Simulation summary

According to r²SCAN, AgY₃ in Immm, orthorhombic has a 4d-projected local density of states at the Fermi level per eV per yttrium atom of 1.34 and a 4d-projected local density of states at the Fermi level per eV per silver atom of 0.13.